formula	space group	system	theory	result
Y7Cu3Te12	P1, No. 1	-	r2SCAN+rVV10	electron density-of-states effective mass 1.1 m0; effective density of states in the conduction band at 300 K 2.7e+19 per cm³; energy separation between the two lowest conduction bands 0.29 eV; hole effective mass m_h* 0.51 m0; m*_DOS,h 0.83 m0; effective DOS N_v (T = 300 K) 1.9e+19 per cm³
HfRh2Ir	P4/mmm, No. 123	Mössbauer hyperfine parameters of 193Ir	r2SCAN	Ir isomer shift relative to Ir metal 0.93 mm/s
Ba2GaNpO6	Fm-3m, No. 225	-	r2SCAN	magnetisation μ_0M 0.16 T
CsCaTiCl6	C2	-	r2SCAN+U+rVV10	magnetisation μ_0M 0.039 T
Li2MnPtO6	C2, No. 5	-	r2SCAN	computed VBM-to-CBM gap of the insulating spin channel 2.33 eV
Y4SbAsS2	P2/m	-	r2SCAN	shear modulus 52.7 GPa; modulus of elasticity in tension 130 GPa; Poisson ratio (ν) 0.23; volumetric mass density 5.29 g/cm3; bulk modulus B 81.8 GPa; elastic anisotropy index Aᵁ 0.75
K2CuPu3O12	P-1, No. 2	-	r2SCAN+U	computed energy band gap 0.9 eV
C10H11CdNO8	P-1, No. 2	-	r2SCAN+rVV10	computed energy band gap 3.0 eV
La12ScAl3	P4/mmm, No. 123	-	r2SCAN	average QTAIM atomic volume of La 30.8 Å³; average QTAIM atomic volume of Sc 28.1 Å³; average QTAIM atomic volume of Al 36.6 Å³
Mg2NiCu3	R-3m, No. 166	-	r2SCAN	formation energy -0.1 eV per atom
RbCd(NO2)3	R3, No. 146	-	r2SCAN	n(O 2p) per atom summed over filled states 4.5; band center ε_2p − E_VBM of occupied O states -4.28 eV
Ca3Cu3Zn	C2/m	-	r2SCAN	unscreened Drude plasma energy 3.73 eV; smallest principal Drude plasma energy ħω_p 2.84 eV; lowest-energy plasmon 10.70 eV; LSPR quality factor −ε′/ε″ (λ = 633 nm) 0.98; solar absorptance of an opaque sample 29 %; visible transmittance T_vis at a film thickness of 10 nm 39 %
HfTeO5	C2/c	-	r2SCAN	n(O 2p) per atom summed over filled states 5.0; band center ε_2p − E_VBM of occupied O states -2.95 eV
gamma-trititanium pentaoxide	C2/c, No. 15	-	r2SCAN+U	n(Ti 3d) per atom summed over filled states 2.0; band center ε_3d − E_VBM of occupied Ti states -4.67 eV; n(O 2p) per atom summed over filled states 5.0; band center ε_2p − E_VBM of occupied O states -5.54 eV
C8H2Cu2N12O	C2/c, No. 15	-	HSE06	magnitude of the largest Cu magnetic moment within atomic spheres 0.79 Bohr magnetons
LaSb3	Pm-3m, No. 221	-	r2SCAN+rVV10	volume-normalised absorption cross-section of a small spherical particle in water over 400–700 nm 12 μm²/μm³; volume-normalised absorption cross-section of a small spherical particle in water over 700–1350 nm 3.7 μm²/μm³
Na3Sr2YbBi3	Amm2, No. 38	-	r2SCAN+rVV10	formation energy -0.9 eV per atom
BaSrSbI	R3m, No. 160	-	r2SCAN+rVV10	electron density-of-states effective mass 1.4 m0; effective density of states in the conduction band at 300 K 4.1e+19 per cm³; energy separation between the two lowest conduction bands 1.14 eV; hole effective mass m_h* 4.0 m0; m*_DOS,h 7.3 m0; effective DOS N_v (T = 300 K) 4.9e+20 per cm³
LaY2Pd9	P4/mmm	-	r2SCAN	imaginary part of the interband dielectric function at 0.5 eV 9.7; imaginary part of the interband dielectric function at 0.75 eV 2.5; imaginary part of the interband dielectric function at 1 eV 1.2; imaginary part of the interband dielectric function at 1.25 eV 1.6; imaginary part of the interband dielectric function at 1.5 eV 8.1; imaginary part of the interband dielectric function at 2 eV 14
LaIr2GaSi	P4/nmm, No. 129	-	r2SCAN	mean Bader charge on lanthanum atoms 1.63 e; mean Bader charge on iridium atoms -1.50 e; mean Bader charge on gallium atoms 0.39 e; mean Bader charge on silicon atoms 0.98 e
Ba2Pt2Sn	C2/c	-	r2SCAN	unscreened Drude plasma energy 2.50 eV; smallest principal Drude plasma energy ħω_p 2.06 eV; lowest-energy plasmon 10.79 eV; solar absorptance of an opaque sample 50 %; visible transmittance T_vis at a film thickness of 10 nm 30 %; hyperbolic bandwidth 0.00 eV
cobalt thiogallate (CoGa2S4)	I-4, No. 82	-	r2SCAN	mean Bader charge on cobalt atoms 0.95 e; mean Bader charge on gallium atoms 1.31 e; mean Bader charge on sulfur atoms -0.89 e
Cu4AgSb	F-43m, No. 216	-	r2SCAN	elastic tensor component C11 175 GPa; elastic tensor component C12 94.2 GPa; elastic tensor component C44 53.1 GPa
SrCa2Zn2In2	R-3m, No. 166	-	r2SCAN	elastic tensor component C11 84.7 GPa; elastic tensor component C12 18.5 GPa; elastic tensor component C13 18.6 GPa; elastic tensor component C33 43.1 GPa; elastic tensor component C44 24.3 GPa; elastic tensor component C14 1.8 GPa